At the r²SCAN, against HSE06's band edges level, the point defect $\mathrm{Co_{V}}$ in alpha-zinc pyrovanadate in C2/c, No. 15 shows a donor depth below E$_c$ of 3.16 eV, an acceptor level position above E$_v$ of 1.65 eV and a depth of the defect's deepest level from the nearer band edge of 1.65 eV.
According to r²SCAN+rVV10, against HSE06's band edges, the point defect $\mathrm{Cl_{Se}}$ in ordered GeSe$_{0.25}$S$_{0.75}$ in P$\bar{1}$, No. 2 has a donor depth below E$_c$ of 0.28 eV, an acceptor level position above E$_v$ of 1.35 eV and a depth of the defect's deepest level from the nearer band edge of 0.28 eV.
At the r²SCAN, against HSE06's band edges level, the point defect $\mathrm{Al_{i}}$ in strontium orthogermanate (Sr$_2$GeO$_4$) in Pna2$_1$, No. 33 shows a donor depth below E$_c$ of 1.22 eV, an acceptor level position above E$_v$ of 4.25 eV and a depth of the defect's deepest level from the nearer band edge of 2.24 eV.
At the r²SCAN, against HSE06's band edges level, Sb on Sn's site in MgBeSn2P4 in I-4 shows a donor depth below E$_c$ of 0.70 eV, an acceptor level position above E$_v$ of 1.59 eV, a depth of the defect's deepest level from the nearer band edge of 0.70 eV, a photon energy ħω_max at the maximum of the defect emission band of 0.92 eV and a classical barrier for nonradiative carrier capture of 0.85 eV.
According to r²SCAN, against HSE06's band edges, the point defect $\mathrm{Co_{B}}$ in AgHg$_2$BS$_4$ in Pmn2$_1$, No. 31 has a donor depth below E$_c$ of 1.14 eV, an acceptor level position above E$_v$ of 0.86 eV and a depth of the defect's deepest level from the nearer band edge of 0.78 eV.
According to r²SCAN, against HSE06's band edges, the point defect $\mathrm{S_{i}}$ in ordered Hf$_{0.5}$Ti$_{0.5}$O$_2$ in P2$_1$2$_1$2, No. 18 has a donor depth below E$_c$ of 1.52 eV, an acceptor level position above E$_v$ of 3.20 eV and a depth of the defect's deepest level from the nearer band edge of 2.11 eV.
At the r²SCAN, against HSE06's band edges level, the point defect $\mathrm{Ag_{In}}$ in ordered In$_{0.25}$Ga$_{0.75}$N in Cm, No. 8 shows a donor depth below E$_c$ of 1.63 eV, an acceptor level position above E$_v$ of 1.31 eV and a depth of the defect's deepest level from the nearer band edge of 0.87 eV.
At the a hydrogen-like model (on r²SCAN's band mass) level, the point defect $\mathrm{Sn_{Cu}}$ in chalcopyrite copper indium telluride (remark: a hydrogen-like estimate) shows a donor depth below E$_c$ of 0.01 eV.